With r²SCAN, we obtain for Ir substituting for Rh in CrFeRh4Ga2 (space group P4/mmm) (1 in 16) an a-axis length of 4.261 Å, a c lattice constant of 5.958 Å, a mean dopant–neighbour distance over the 8 closest atoms of 2.606 Å and a per-atom volume change ΔV/V_0 of 0.115 %. Calculations on monoclinic ZnSb2 (space group P21/c) with HSEsol+SOC yield a computed band-gap energy of 0.74 eV. Calculations on a Hf-on-Rh substitution (HfRh) in B2 InRh (1 in 16) with LDA yield an average DOS within approximately ±0.4 eV of the Fermi level of 0.550 states/eV per atom. Calculations on a neutral O vacancy (5-fold site) in Sr2CrNbO6 (space group C2/m) (30-atom cell) with r²SCAN (remark: not the ground state) yield a mean outward NN displacement Δr around the defect of -0.059 Å and a maximum atomic displacement in the host lattice of 0.145 Å. With r²SCAN, we obtain for Cd substituting for Zn (site 2 of 3) in Sr2AuZn4Sn3 (space group C222) (1 in 12) an energy of substitution of 0.08 eV. With PBEsol, we obtain for a P-on-Mg substitution (PMg) (site 1 of 2) in β-MoMgO4 (25% P) (remark: doubtful: two programs disagree under PBEsol) a largest local magnetic moment (spin contribution) of 0.342 μ_B. Calculations on orthorhombic ordered Cs0.5Li0.5I (001) (space group Immm) (8.6 Å film) with r²SCAN yield a surface energy σ of 0.17 J/m². Calculations on monoclinic ReMoTaS6 (space group Cm) with HSE06+D3 yield a computed direct gap E_g,dir of 1.736 eV. With r²SCAN+rVV10, we obtain for rhombohedral Al2Ga2BAs5 (11-20) (space group R3m) (3.9 Å film) a computed band-gap energy of 1.87 eV. With HSE06, we obtain for CaCO3 (space group P-1) a computed widest gap in the density of states around E_F of 6.826 eV and a computed highest occupied to lowest unoccupied eigenvalue gap of 6.826 eV. Calculations on a two-dimensional (2D) nanosheet of rhombohedral HfS2 (space group R-3m) (4 layers) with HSE12 yield a computed band-gap energy of 2.26 eV. Measurements on bulk HfS2 (hexagonal) find a band gap of 2.0 eV (indirect). With LDA, we obtain for monoclinic HgCu2SiSeTe3 (space group Cm) an average DOS within approximately ±0.2 eV of the Fermi level of 0.035 states/eV per atom.